Calculated properties

vacancy-ordered double perovskite Rb₂SnBr₆, (111) surface plane, 12.3-Å-thick slab
functional: PW91
VBM depth below vacuum: 6.3 eV